First-principles data

Cs2K2Zn4SbP3 in Cm by AM05 (remark: doubtful: it includes the strain energy of another functional's geometry) => energy of mixing from CsKZn2Sb2 and CsKZn2P2 in the P-3m1 structure 25.92 meV/atom